Computed values

orthorhombic KZr2Se6 [Immm, no. 71] | r2SCAN+rVV10 | average Bader volume of K 21.2 Å3 | average Bader volume of Zr 13.2 Å3 | average Bader volume of Se 28.5 Å3
monoclinic AgBeCl3 [P21/c, no. 14] | r2SCAN+rVV10 | ΔHf -1.26 eV per atom
rhombohedral Y2Ru3Pd [R-3m, no. 166] | r2SCAN | Re(ε) at 633 nm -10 | ε2 at 633 nm 34
AgUF6 [R-3] | r2SCAN+U | magnitude of ms(U) with SOC 0.83 μ_B | net spin magnetisation including spin-orbit coupling 0.94 μB per formula unit
C14H16O4Se [C2/c] | r2SCAN+rVV10 | energy separation between the two highest valence bands 0.00 eV
orthorhombic La6RhAg5 [Cmmm, no. 65] | r2SCAN | ε2 at 0.5 eV excluding the intraband (Drude) term 67 | ε2 at 0.75 eV excluding the intraband (Drude) term 33 | ε2 at 1 eV excluding the intraband (Drude) term 20 | ε2 at 1.25 eV excluding the intraband (Drude) term 16 | ε2 at 1.5 eV excluding the intraband (Drude) term 13 | ε2 at 2 eV excluding the intraband (Drude) term 14
Eu3SbN [Pm-3m] | r2SCAN+rVV10 | ΔHf -1.29 eV per atom
W2Rh9Ga [P4/mmm] | r2SCAN | G 149 GPa | modulus of elasticity in tension 379 GPa | Poisson's ratio σ 0.27 | mass density 13.5 g/cm3 | B 276 GPa | universal anisotropy index A^U 0.25
Cs3Cd4F12 [Im-3m] | r2SCAN | average partial charge on cesium by Bader partitioning 0.92 e | average partial charge on cadmium by Bader partitioning 1.56 e | average partial charge on fluorine by Bader partitioning -0.75 e
tetragonal CaLa6Y [P4/mmm, no. 123] | r2SCAN | compression modulus 24 GPa
La2MgNi3Ge4 [P-4m2] | r2SCAN | CIELAB lightness L* 72 | a* -1 | colour coordinate b* 1 | chroma C* 1
rhombohedral RhPt2Cu [R-3m, no. 166] | r2SCAN | bare plasma frequency ωpl 6.69 eV | Fermi velocity vF (rms) 4.79 ×10⁵ m/s | product of resistivity and mean free path 5.93 ×10⁻¹⁶ Ω m² | smallest intraband plasma frequency 4.98 eV | largest principal value of ωp 7.40 eV | ρλ product along the best axis 4.91 ×10⁻¹⁶ Ω m²